Calculated properties

Crystal & Symmetry & Case & Method & Remark & Principal ¹⁷O hyperfine value (smallest in size) [MHz] & Principal ¹⁷O hyperfine value (middle in size) [MHz] & Principal ¹⁷O hyperfine value (largest in size) [MHz] & Core-polarization part of the isotropic ¹⁷O hyperfine coupling [MHz] \\
\hline
HfO$_2$ & Pca2$_1$ & titanium–silicon complex (TiHf–SiHf), charge -3, spin 3/2, about C1 symmetry, nucleus: O with 1 Si at 1.68 Å and 2 Hf at 2.17 to 2.22 Å, 3.65 Å from the atom with the most spin & HSE06 hybrid DFT & a state with opposed spins is lower; the ground state is unsure; the electron may be partly the host's own & -19.4 & -20.1 & -30.0 & 2.41 \\